We ran PBEsol on the (100) surface of ZrAu2Al2 (P4/nmm) (4.1 Å film) and found that its surface energy is 1.38 J/m².